With r2SCAN+SOC, we obtain for a (1 0 0)-oriented surface of orthorhombic sodium calcium bismuth hydride (NaCa3Bi2H) (Immm, orthorhombic) (thickness t = 11.5 Å) a surface energy of 0.88 J/m². With PET-OMat-S (machine-learned potential), we obtain for a (1 0 0)-oriented surface of tetragonal Pd4Ni5 intermetallic (I4/mmm, tetragonal) (thickness t = 7.8 Å) a surface energy of 1.87 J/m². With HSE06 hybrid DFT, we obtain for monoclinic CrFe2Pd8 intermetallic (C2/m, monoclinic) (remark: not the ground state; doubtful: it includes the strain energy of another functional's geometry) a formation energy of -0.31 eV per atom. Calculations on tetragonal TiHf2SiO8 (I-4m2, tetragonal) with r2SCAN+D3(BJ)-ATM yield a calculated widest gap near the Fermi level of 4.258 eV and a calculated gap between filled and empty levels of 4.258 eV. Calculations on a neutral platinum-on-titanium antisite (site 2 of 2) in monoclinic Pt2Ti2Se7Te (Pm, monoclinic) (periodic cell with 24 atoms) with MVS yield a density of states within about 0.4 eV of the Fermi level of 0.250 states/eV per atom. With r2SCAN meta-GGA, we obtain for a (1 0 0)-oriented surface of tetragonal ordered In0.8Ga0.2P (I-4, tetragonal) (thickness t = 13.7 Å) an ionization potential of 4.76 eV. With r2SCAN meta-GGA, we obtain for a neutral arsenic-on-antimony antisite (site 4 of 4) in rhombohedral Ga4InAsSb4 (R3m, rhombohedral) (periodic cell with 30 atoms) a density of states within about 0.4 eV of the Fermi level of 0.044 states/eV per atom. With HSE06 hybrid DFT, we obtain for LiPb5Cd2Te8 (P1) (far pair) (remark: doubtful: it includes the strain energy of another functional's geometry) an interaction energy of the pair (negative for attraction) of 0.144 eV. With DFT (PBEsol), we obtain for the (100) surface of Rb2AgVSe4 (Fddd) (7.4 Å film) a work function of 3.99 eV. Calculations on a lutetium atom occupying an ytterbium lattice site in cubic YbIr2 intermetallic (Fd-3m, cubic) (sublattice concentration 1/8) with r2SCAN+rVV10 yield a density of states within about 0.4 eV of the Fermi level of 0.735 states/eV per atom. Calculations on Li3Ba2TaN4 (C2/c) with LAK yield a hole mass (harmonic mean over directions) of 1.807 m_e. With SevenNet-l3i5 (machine-learned potential), we obtain for hexagonal zirconium manganese aluminum silicide (Zr3MnAl3Si2) (P-62m, hexagonal) (remark: without LO-TO splitting) a highest zone-center phonon frequency of 346 cm⁻¹.